First-principles data

| Formula | Symmetry | System | Theory | Remark | Result |
|---|---|---|---|---|---|
| NiRu<sub>2</sub>Sn | P4/mmm | - | r2SCAN | - | stiffness matrix element C13 190.2 GPa; stiffness matrix element C33 312.8 GPa; stiffness matrix element C44 167.8 GPa; Poisson's ratio (Voigt–Reuss–Hill average) 0.290; isotropic aggregate V<sub>P</sub> 5.852 km/s; transverse elastic wave velocity in the polycrystal 3.181 km/s |
| L10 RhV | - | - | HSE06 | - | stiffness matrix element C13 188.3 GPa; stiffness matrix element C33 434.4 GPa; stiffness matrix element C44 110.4 GPa; Poisson's ratio (Voigt–Reuss–Hill average) 0.338; isotropic aggregate V<sub>P</sub> 6.396 km/s; transverse elastic wave velocity in the polycrystal 3.162 km/s |
| Ag<sub>3</sub>Ni<sub>12</sub>Pd | P4/mmm | - | PBEsol | - | stiffness matrix element C13 164.7 GPa; stiffness matrix element C33 263.3 GPa; stiffness matrix element C44 116.5 GPa; maximum atom-resolved spin moment 0.649 Bohr magnetons; Poisson's ratio (Voigt–Reuss–Hill average) 0.315; isotropic aggregate V<sub>P</sub> 5.573 km/s |
| Al<sub>2</sub>Co<sub>4</sub>CrFe | R-3m | - | r2SCAN | - | stiffness matrix element C13 93.68 GPa; stiffness matrix element C33 431.8 GPa; stiffness matrix element C44 100.1 GPa; maximum atom-resolved spin moment 2.926 Bohr magnetons; Poisson's ratio (Voigt–Reuss–Hill average) 0.263; isotropic aggregate V<sub>P</sub> 7.049 km/s |
| Co<sub>2</sub>WZn | P4/mmm | - | WC | - | stiffness matrix element C13 188.9 GPa; stiffness matrix element C33 301.1 GPa; stiffness matrix element C44 161.4 GPa; Poisson's ratio (Voigt–Reuss–Hill average) 0.294; isotropic aggregate V<sub>P</sub> 5.574 km/s; transverse elastic wave velocity in the polycrystal 3.013 km/s |
| BaS<sub>5</sub>Sr<sub>4</sub> | I4/mmm | - | PBEsol | - | stiffness matrix element C13 18.20 GPa; stiffness matrix element C33 117.8 GPa; stiffness matrix element C44 23.77 GPa; Poisson's ratio (Voigt–Reuss–Hill average) 0.242; isotropic aggregate V<sub>P</sub> 4.928 km/s; transverse elastic wave velocity in the polycrystal 2.875 km/s |
| BaSiZn<sub>2</sub> | R3m | - | HSE06 | - | stiffness matrix element C13 19.27 GPa; stiffness matrix element C33 66.28 GPa; stiffness matrix element C44 30.46 GPa; Poisson's ratio (Voigt–Reuss–Hill average) 0.222; isotropic aggregate V<sub>P</sub> 3.933 km/s; transverse elastic wave velocity in the polycrystal 2.350 km/s |
| Mn<sub>2</sub>ScZn<sub>4</sub> | I4/mmm | - | r2SCAN | not the ground state | stiffness matrix element C13 46.72 GPa; stiffness matrix element C33 156.9 GPa; stiffness matrix element C44 43.46 GPa; maximum atom-resolved spin moment 3.841 Bohr magnetons; Poisson's ratio (Voigt–Reuss–Hill average) 0.262; isotropic aggregate V<sub>P</sub> 4.987 km/s |
| BrLaO<sub>2</sub>Sn | I4mm | - | PBEsol | - | stiffness matrix element C13 19.88 GPa; stiffness matrix element C33 30.22 GPa; stiffness matrix element C44 29.04 GPa; Poisson's ratio (Voigt–Reuss–Hill average) 0.190; isotropic aggregate V<sub>P</sub> 3.593 km/s; transverse elastic wave velocity in the polycrystal 2.222 km/s |
| Co<sub>2</sub>In<sub>3</sub>Mn | P4/mmm | - | PBEsol | - | stiffness matrix element C13 107.2 GPa; stiffness matrix element C33 141.2 GPa; stiffness matrix element C44 85.56 GPa; maximum atom-resolved spin moment 3.077 Bohr magnetons; Poisson's ratio (Voigt–Reuss–Hill average) 0.306; isotropic aggregate V<sub>P</sub> 4.528 km/s |
| Ba<sub>2</sub>FLiO<sub>2</sub> | R-3m | - | PBEsol | - | stiffness matrix element C13 36.45 GPa; stiffness matrix element C33 64.09 GPa; stiffness matrix element C44 10.23 GPa; Poisson's ratio (Voigt–Reuss–Hill average) 0.370; isotropic aggregate V<sub>P</sub> 3.997 km/s; transverse elastic wave velocity in the polycrystal 1.815 km/s |
| Na2SiMoN4 | I-4 | on the lattice of Na2GeMoN4 | HSE06 | - | stiffness matrix element C13 50.85 GPa; stiffness matrix element C33 117.5 GPa; stiffness matrix element C44 62.17 GPa; Poisson's ratio (Voigt–Reuss–Hill average) 0.204; isotropic aggregate V<sub>P</sub> 6.404 km/s; transverse elastic wave velocity in the polycrystal 3.905 km/s |